Calculated properties

formula & case & theory & remark & initial-state O 1s binding-energy shift (relative to its element's mean in the defect-free film) [eV] & initial-state O 1s binding-energy shift (relative to the same atom without the defect) [eV] \\
\hline
amorphous InGaZnO4 (cooled at 270 K/ps) & O atom (bonded to 2 In and 2 Zn; 2.52 Å from the defect) at an O vacancy holding one H (charge +1; as H on metal; the missing O was bonded to 2 In, 1 Ga and 1 Zn; nearest metals Ga at 1.8 Å, Zn at 2.2 Å, In at 2.6 Å, In at 2.8 Å and Ga at 3.3 Å) & DFT (r2SCAN) & not checked against measurements; a learned potential made the glass; without the cell's charged background, about 0.2 eV higher per unit of positive charge; with the core hole its sign may differ & -0.16 & 0.41 \\